Simulation summary

At the HSE06 on r2SCAN+rVV10 geometries level, Ti-doped monoclinic HfO2 (P21/c) with 6.25% of cation sites substituted (in-plane lattice fixed to the polar phase's (111) plane at 0% biaxial strain, most stable orientation of this phase, one Hf30Ti2O64 special quasirandom structure) (remark: not checked against measurements; the monoclinic phase is strongly distorted) shows a total energy difference with respect to the Pca2_1 ferroelectric film of -9.7 meV per formula unit.
According to PBEsol on rescaled r2SCAN geometries, a free-standing 0.68 nm thick (110) film of MoSi2 (molybdenum disilicide) (space group I4/mmm, tetragonal) (thickness: 3 atomic layers, top-side adsorbate: ordered O at 5.6 atoms/nm², temperature: 300 K, transport direction: [1-1-1]) (remark: not checked against measurements) has a G_ball/W (ΔEF = -0.2 eV) of 4.29 G₀/nm, a G_ball/W (ΔEF = -0.1 eV) of 3.44 G₀/nm, a G_ball/W (ΔEF = +0.1 eV) of 3.83 G₀/nm and a G_ball/W (ΔEF = +0.2 eV) of 4.28 G₀/nm.
At the RPBE+D4 level, Cl substituting for Al at the coincidence interface of Al-terminated θ-CuAl2(001) with two sheets of graphene (one solute per 1.08 nm² of interface, 3:20 surface-cell match, rotation angle 15°, graphene under 3.5% and -0.4% in-plane strain) (remark: the same calculation in r2SCAN missed its lab check; an idealized interface, with no sites tried inside the graphene) shows a Δ(2γ_int) per solute atom in the Rice-Wang model, solute on the CuAl2 fracture surface (negative = embrittling) of -0.80 eV.
According to DFT-PBEsol, Hf0.5Zr0.5O2 with the monoclinic P21/c structure, Eu acceptors on 6.25% of the cation sublattice, O-site vacancies (1.56%) providing charge compensation (no applied stress, one SQS realization with cell contents Hf15Zr15Eu2O63) (remark: not checked against measurements) has a short lattice constant of the pseudocubic cell of 5.142 angstrom, an intermediate pseudocubic lattice constant of 5.214 angstrom and a longest pseudocubic lattice constant of 5.305 angstrom.
According to B3LYP-D4/C-PCM, the first transition state in the aqueous cleavage of the Si-O bond of Si(OH)3-OH by NH2OH (by its O) (3 further explicit waters, etchant at 1 mol/L, associative path; at this point: Si-O forms) has a Si–O(leaving group) distance of 1.639 angstrom, a modulus of the imaginary frequency ωi of 150 cm⁻¹, a Si-O distance (forming bond) of 2.309 angstrom and an angle between the forming bond and the leaving-group bond of 86 degrees.
At the DFT-HSE06 level, a substitutional Si impurity at the B site in BN (boron nitride) (space group F-43m, cubic) (most favourable atomic arrangement for each defect charge) (remark: not checked against measurements) shows a diagonal component of the isotropic elastic dipole tensor, P11 = P22 = P33 (charge state +1, EF at VBM, positive for lattice expansion) of 17.1 eV.
At the ωB97X-D3(BJ) level, the gas-phase abstraction Al(CH3CH(CH3)O)(CH3)2 + CH3 → Al(CH3CH(CH2)O)(CH3)2 + CH4 shows a doublet TS entropy relative to isolated reactants (T = 298 K, p = 1 bar) of -153.6 J/(mol K) and a ZPE contribution to ΔH‡ relative to the separated reactants on the doublet surface of -2.5 kJ/mol.
According to ωB97M(2)//PBE0-D3(BJ), the gas-phase reaction AlH3(SMe2) → AlH3 + Me2S (remark: this method missed its lab check) has a BDE at 298 K of 87.0 kJ/mol.
At the transition-state theory on rev-vdW-DF2//r2SCAN+rVV10 level, the reaction H2 → H* + H* on bare Mo(110) surface (1.12 nm² slab cell, gas phase at 10 Pa) (remark: r2SCAN+rVV10 missed its lab check on barriers; assumes that the H is carried off) shows a base-10 logarithm of the per-site net rate in s⁻¹ at 150 °C, assuming no competing reactions of 5.3, a base-10 logarithm of the per-site net rate in s⁻¹ at 250 °C, assuming no competing reactions of 5.2, a base-10 logarithm of the per-site net rate in s⁻¹ at 350 °C, assuming no competing reactions of 5.1 and a base-10 logarithm of the per-site net rate in s⁻¹ at 450 °C, assuming no competing reactions of 5.1.
According to DFT-PBEsol, Mg-doped polar orthorhombic Hf0.5Zr0.5O2 (Pca2₁) with Mg on 6.25% of cation sites and charge-compensating vacancies on 3.12% of O sites ((001) thin film under +2% epitaxial strain, equal biaxial, one Hf15Zr15Mg2O62 SQS supercell, single-domain, Cartesian 1 along the longest lattice vector of the polar cell, 3 along +P with fluorite as the zero of polarization) (remark: not checked against measurements) has an effective d33 of a film clamped by its substrate, along the film normal of -4.02 pm/V.
According to transition-state theory on optB88-vdW//r2SCAN+rVV10, (dimethylamino)trimethylsilane adsorbed on OH-terminated α-cristobalite SiO2(101) (single silanols, 4.9 OH/nm²) (1.63 nm² of surface per supercell) (remark: not checked against measurements) has an Arrhenius activation energy of molecular desorption at 250 °C of 1.09 eV, a log10 of the first-order rate constant for molecular desorption in s⁻¹ at 150 °C of 5.0, a log10 of the first-order rate constant for molecular desorption in s⁻¹ at 250 °C of 7.5, a log10 of the first-order rate constant for molecular desorption in s⁻¹ at 350 °C of 9.2 and a log10 of the first-order rate constant for molecular desorption in s⁻¹ at 450 °C of 10.4.
According to BEEF-vdW on rev-vdW-DF2 geometries, an ordered monolayer of the phosphonic acid C11H23O3P (R-PO(OH)2 → RPO3H* + H*, R = undec-10-enyl, H* on a surface anion) on clean α-Al2O3(0001) surface (grafting density 5.11 molecules/nm², 1 per simulation cell) (remark: not checked against measurements; protons moved, so the layer isn't quite the equation's product; includes a rearrangement of the surface) has an energy of reaction per attached molecule starting from the unfunctionalised substrate and the gas (negative if downhill) of -3.36 eV.
At the DFT-r2SCAN level, an In atom (bonded to 4 O; to 5 O without the defect; 2.13 Å from the defect) at an O vacancy (charge +2; the missing O was bonded to 2 In and 1 Ga; nearest metals In at 2.1 Å, In at 2.2 Å, Ga at 2.2 Å, In at 3.2 Å and In at 3.9 Å) in amorphous In-Ga-Zn oxide (In:Ga:Zn = 4:1:1) (remark: not checked against measurements; a learned potential made the glass; without the cell's charged background, about 0.2 eV higher per unit of positive charge; with the core hole its sign may differ) shows an initial-state ΔBE(In 1s) vs. the In mean in the defect-free film of 0.30 eV and a change in the atom's initial-state In 1s binding energy on introducing the defect of 0.47 eV.
According to HSE06 on r2SCAN geometries, an O atom (bonded to 2 In and 2 Ga; 3.17 Å from the defect) at an O vacancy (charge 0; the missing O was bonded to 2 In and 1 Zn; nearest metals In at 1.6 Å, In at 1.9 Å, Zn at 3.4 Å, Zn at 3.4 Å and Zn at 3.5 Å) in low-density amorphous structure of InGaZnO4 at 5.53 grams per cubic centimetre (remark: such values missed their lab check; a learned potential made the glass; the sign means little, as η is near 1) has a ¹⁷O quadrupole coupling C_Q (eQV_zz/h) of -2.46 MHz.
According to RPBE//rev-vdW-DF2, the reaction CF2C(O)CC(CF3)O* → CF3C(O)CC(CF)O* + F* on Al-terminated θ-CuAl2(001) (remark: the surface itself rearranges) has an activation barrier relative to the adsorbed reactant of 0.38 eV.
According to r2SCAN+rVV10, O2 adsorbed on bare monoclinic HfO2(-111) (coverage 0.76 per nm², intact) has a substrate deformation energy E_def,sub of 0.01 eV, a distortion energy of the adsorbate, E_dist,ads of 0.00 eV, an interaction term of the adsorption energy, with adsorbate and surface in their deformed geometries of -0.31 eV, a nonlocal dispersion component of E_ads of -0.13 eV, a ΔZPE of adsorption of 0.03 eV and a largest harmonic wavenumber of the adsorbed species of 1590 cm⁻¹.
At the one-shot HSE06 on r2SCAN+rVV10 orbitals and geometries level, an isolated slab with 8 metal-atom layers built from bulk P21/c Hf0.5Zr0.5O2 in the (011) orientation (Hf planes alternating with Zr planes, H2O coverage: 4 per 38 Å² cell on each face) (remark: not checked against measurements) shows an E − E_ref (ref.: bulk monoclinic P21/c with isolated H2O at 0 K) of -112.6 meV per cation.
At the B3LYP-D4/C-PCM level, the first transition structure for hydrolytic scission of the Si-Ge bond of Si(GeH3)2(OH)-GeH3, a molecular model of SiGe, in water (3 further explicit waters, in pure water, associative path; at this point: Si-O forms and H transfer) shows a Si–Ge(leaving group) distance of 2.607 angstrom, a modulus of the imaginary frequency ωi of 105 cm⁻¹, a Si-O distance (forming bond) of 1.848 angstrom and an angle between the forming bond and the leaving-group bond of 177 degrees.
At the ωB97M-V//ωB97X-D3(BJ) level, the gas-phase dissociative ionization e⁻ + SiCpMe3 → SiCpMe2 + CH3⁺ + 2 e⁻ (remark: not checked against measurements) shows an Eth (thermochemical, 0 K) of 13.76 eV.
According to LAK on r2SCAN geometries, the P-4m2 phase of Si3Ge with gallium substituted for 2.08% of its germanium atoms (2.5×10²⁰ dopants per cm³) (ordered alloy, periodic dopants in charge state q = 0, undoped lattice parameters from r2SCAN, w/o SOC) (remark: not checked against measurements) has an EV(doped) − EV(undoped) with the host cores aligned of 0.063 eV, a spectral weight retained by the valence band edge of 92 %, a gallium character of the valence band edge of 3.0 %, a doping-induced conduction band edge shift (aligned at the host cores) of 0.023 eV, a CBM spectral weight of 99 % and a CBM weight on Ga of 0.5 %.
At the PBEsol + Boltzmann transport with electron-phonon scattering level, L12 GeNi3 (space group Pm-3m, cubic) (remark: the same calculation in r2SCAN missed its lab check on Hall coefficients for a constant mean free path) shows a weak-field ordinary Hall coefficient at 295 K of -13.5 ×10⁻¹⁰ m³/C and a μ_Hall (T = 295 K, e-ph scattering only) of 39 cm² V⁻¹ s⁻¹.
According to HSE06 (relaxed in HSE06), interstitial hydrogen in amorphous gallium zinc oxide (Ga:Zn = 1:1) (number of atoms: 162, sample index: 8, Fermi level: CBM, reference: ½H2) (remark: a learned potential made the glass; the activation energy is too high, to judge by measurements) has an E_form,min + E_mig (long-range), charge +1 of 0.72 eV.
According to optB88-vdW//rev-vdW-DF2, the reaction HF* → F* + H* on Cu(111) (remark: not checked against measurements) has a ΔE of reaction with adsorbates at infinite separation of -0.25 eV.
At the DFT-r2SCAN level, an O atom (bonded to 3 Ga; 3.96 Å from the defect) at interstitial H (charge -1; as H on metal; nearest metals In at 1.8 Å, In at 2.6 Å, In at 3.2 Å, In at 3.4 Å and Ga at 3.4 Å) in amorphous oxide with a metal composition of In:Ga:Zn = 1:2:1 (remark: not checked against measurements; a learned potential made the glass; usually not the lowest form at this charge; without the cell's charged background, about 0.2 eV higher per unit of positive charge; with the core hole its sign may differ) shows an initial-state ΔBE(O 1s) vs. the O mean in the defect-free film of 0.12 eV and a change in the atom's initial-state O 1s binding energy on introducing the defect of -0.24 eV.